Simulation summary

- MgLa₂Pt₃Sn₄ in #21: BEEF-vdW N(E) within ~0.4 eV of EF 0.428 states/eV per atom
- RhCu₂In in #123, Ge atom occupying an In lattice site, 1 in 8: r²SCAN N(E) within ~0.4 eV of EF 0.269 states/eV per atom
- La₄Pt₃Cu in #25, neutral Cu self-interstitial, 32-atom cell: HSE06 N(E) within ~0.4 eV of EF 0.639 states/eV per atom
- WMo₅Al₂ in #115, Ti atom occupying a W lattice site, 1 in 4: LDA N(E) within ~0.4 eV of EF 0.437 states/eV per atom
- TiCr2 in Fd-3m, Sc substituting for Ti, 1 in 8: PBEsol+SOC N(E) within ~0.4 eV of EF 0.731 states/eV per atom
- AgP2F12, As substituting for P in a sheet, 1 in 6: r²SCAN (remark: doubtful: the average over energy may be far from the value at the Fermi level itself, and can even change the other way) N(E) within ~0.4 eV of EF 0.192 states/eV per atom
- Ag₂CuSnSe₄ in #82: GAM N(E) within ~0.4 eV of EF 0.573 states/eV per atom
- W₂Ta₅Mo in #123: PBEsol N(E) within ~0.4 eV of EF 0.902 states/eV per atom, mixing enthalpy with respect to Fm3̄m WMo₃ and Fm3̄m WTa₃ -60.96 meV/atom